{"formula": "L21 MnCo₂Al", "case": "(110) face, 4.0 Å film", "xc": "DFT-HSE06", "net magnetization [Bohr magnetons per atom]": 1.65}
{"formula": "MnPtSe₄", "sg": "#12", "case": "ultrathin sheet, 2 layers", "xc": "DFT-r2SCAN", "remark": "not the ground state", "net magnetization [Bohr magnetons per atom]": 0.50}